Calculated properties

Within hybrid DFT (HSE06), TlAlS2 (thallium aluminum sulfide) (I-42d) is found to have a calculated smallest direct gap of 3.26 eV and a calculated E_gap with SO coupling of 2.66 eV.
bismuth sesquioxide (R3) was studied in hybrid DFT (HSE06), where its calculated smallest direct gap equals 3.24 eV. In experiments on Bi2O3 (β, tetragonal, P-421c), the band gap is 2.58 eV.
Within r²SCAN+rVV10, Sr6Ga2As2Se5 (R-3m) is found to have a calculated smallest direct gap of 0.38 eV.
Sn3Nb4O16 (tin niobium oxide) (Immm) was studied in hybrid DFT (HSE06), where its calculated smallest direct gap equals 4.52 eV, its density equals 5.79 g/cm3 and its E_hull (compound itself excluded from the hull) equals 68 meV/atom.
Within hybrid DFT (HSE06), NaSbO2(OH)2 (P2_1/c) is found to have a calculated smallest direct gap of 3.83 eV.
Within hybrid DFT (HSE06), ordered Cd0.8Zn0.2Se (R3m) is found to have a calculated smallest direct gap of 1.57 eV and a calculated E_gap with SO coupling of 1.43 eV.
Within r²SCAN+rVV10, Be3Se2S (Imm2) is found to have a calculated smallest direct gap of 3.24 eV.
MnSbF9 (P-3) was studied in hybrid DFT (HSE06), where its calculated smallest direct gap equals 4.85 eV and its calculated E_gap with SO coupling equals 4.84 eV.